{"formula": "Ta2RuAu", "sg": "Pmmm", "case": "no spin", "xc": "r²SCAN", "density [g/cm³]": 16.51, "cohesive energy [eV/atom]": 6.61, "states at Fermi level [per eV per atom]": 0.777}
{"formula": "hexagonal Ni₂NbSi", "sg": "#194", "xc": "PET-MAD, harmonic, on a structure that the potential relaxed and DFT didn't", "lowest optical phonon at Γ (negative if imaginary) by a learned potential [cm⁻¹]": 133, "highest phonon at Γ without the LO shift by a learned potential [cm⁻¹]": 382, "lowest phonon among the waves that double the cell (negative if imaginary) by a learned potential [cm⁻¹]": 79, "most imaginary phonon (negative, or 0 if there is none) by a learned potential [cm⁻¹]": 0, "top of the phonon spectrum by a learned potential [cm⁻¹]": 391, "mean phonon frequency by a learned potential [cm⁻¹]": 214}
{"formula": "tetragonal Mn₂Co₂Al₃", "sg": "#139", "xc": "r²SCAN", "density [g/cm³]": 5.96, "energy above competing phases [meV/atom]": 42, "cohesive energy [eV/atom]": 4.18, "states at Fermi level [per eV per atom]": 0.39}
{"formula": "cubic VMo", "sg": "#221", "xc": "GGA-PBEsol", "net magnetic moment [μB/atom]": 0.00}
{"formula": "orthorhombic Sb₂Se₃", "sg": "#64", "xc": "SCAN", "net magnetic moment [μB/atom]": 0.00}
{"formula": "tetragonal Sr₂GaCrPO₃", "sg": "#129", "xc": "r²SCAN", "largest atomic moment [μB]": 2.64, "magnetisation [T]": 0.00, "size of the spin polarisation at Fermi level [%]": 0.00, "lead of parallel spins over the best other order [meV per magnetic atom]": -133}
{"formula": "trigonal CoMnGaCrN₄", "sg": "#156", "xc": "r²SCAN", "net magnetic moment [μB/atom]": 0.00}
{"formula": "orthorhombic CrMo₂F₉ (010)", "sg": "#63", "xc": "r2SCAN+U", "surface energy [J/m2]": 0.76}
{"formula": "PdTaBO6", "sg": "P2/m", "xc": "r²SCAN", "net magnetic moment [μB/atom]": 0.00}
{"formula": "cubic Ge₃Sb₄", "sg": "#215", "xc": "r2SCAN+rVV10", "net magnetic moment [μB/atom]": 0.00}
{"formula": "monoclinic SnMoO₄", "sg": "#15", "xc": "r²SCAN", "volume [Å³/atom]": 15.2}
{"formula": "tetragonal ScSn₂", "sg": "#141", "xc": "r²SCAN", "bulk modulus [GPa]": 69}
{"formula": "trigonal YAuSe₂", "sg": "#156", "xc": "HSE", "theoretical least direct gap [eV]": 1.19, "theoretical band gap with spin-orbit coupling [eV]": 1.14}
{"formula": "orthorhombic Ac₂O₂Se", "sg": "#62", "xc": "r2SCAN+rVV10", "volume [Å³/atom]": 22.3}
{"formula": "orthorhombic NbW₂CoB₃", "sg": "#63", "xc": "r²SCAN", "density [g/cm³]": 12.48, "cohesive energy [eV/atom]": 7.05, "states at Fermi level [per eV per atom]": 0.471}
{"formula": "La2Ga2AlN5", "sg": "Pnma", "case": "no spin", "xc": "r²SCAN", "volume [Å³/atom]": 14.3}
{"formula": "tetragonal CsVSe₂", "sg": "#122", "xc": "r2SCAN+rVV10", "volume [Å³/atom]": 32.5}
{"formula": "monoclinic Cu₂O₃", "sg": "#12", "xc": "r²SCAN", "largest atomic moment [μB]": 0.71, "magnetisation [T]": 0.00, "size of the spin polarisation at Fermi level [%]": 0.00, "lead of parallel spins over the best other order [meV per magnetic atom]": -37.5}
{"formula": "Mn2Ga6P", "sg": "P-421m", "xc": "r²SCAN", "volume [Å³/atom]": 17.3}
{"formula": "orthorhombic NbNF₂", "sg": "#61", "xc": "r2SCAN+rVV10", "volume [Å³/atom]": 11.8}
{"formula": "orthorhombic HfAl₄GeSb", "sg": "#38", "xc": "r²SCAN", "volume [Å³/atom]": 21.1}
{"formula": "orthorhombic NiFe₂O₄", "sg": "#24", "experimental value": "NiFe2O4 (inverse spinel, Fd-3m): ordered moment = 4.86 μB (for Fe, tetrahedral A site, neutron diffraction); NiFe2O4 (spinel, Fd-3m): saturation magnetisation = 0.339 T (298 K)", "xc": "HSE", "largest atomic moment [μB]": 4.01, "magnetisation [T]": 0.32, "lead of parallel spins over the best other order [meV per magnetic atom]": -176}
{"formula": "rhombohedral Mg₆Bi₃Sb", "sg": "#148", "xc": "r²SCAN", "volume [Å³/atom]": 31.1}
{"formula": "PbNd2Si2Se8", "sg": "Cc", "experimental value": "PbNd2Si2Se8 (trigonal, R-3c): density = 5.69 g/cm³ (X-ray density)", "xc": "r2SCAN+rVV10", "density [g/cm³]": 5.63, "energy above competing phases [meV/atom]": -20}
{"formula": "hexagonal MnO", "sg": "#194", "experimental value": "MnO (Fm-3m): formation enthalpy = -384.9 kJ/mol (298 K, nonstoichiometric compound)", "xc": "r2SCAN+U", "formation energy [eV/atom]": -1.91}
{"formula": "rhombohedral BaSb₂Te₄ (0001)", "sg": "#166", "xc": "r²SCAN", "ionization energy [eV]": 5.58}
{"formula": "monoclinic ZrO₂", "sg": "#11", "experimental value": "ZrO2 (phase not stated): band gap = 5.8 eV", "xc": "r2SCAN+rVV10", "theoretical band gap [eV]": 4.80}
{"formula": "rhombohedral ZnGeC", "sg": "#166", "xc": "r²SCAN", "volume [Å³/atom]": 15.1}
{"formula": "cubic CoFe₃N₄", "sg": "#215", "xc": "r²SCAN", "volume [Å³/atom]": 10.6}
{"formula": "orthorhombic Cs₄AgCu(HF₂)F₇", "sg": "#47", "xc": "r2SCAN+U+rVV10", "net magnetic moment [μB/atom]": 0.06}
{"formula": "Co3ZnGa3", "sg": "I4mm", "xc": "r²SCAN", "density [g/cm³]": 8.86, "energy above competing phases [meV/atom]": 63, "cohesive energy [eV/atom]": 3.56, "states at Fermi level [per eV per atom]": 0.31}
{"formula": "trigonal GaNbWS₅", "sg": "#143", "xc": "r2SCAN+rVV10", "largest atomic moment [μB]": 1.07, "magnetisation [T]": 0.00, "lead of parallel spins over the best other order [meV per magnetic atom]": -1}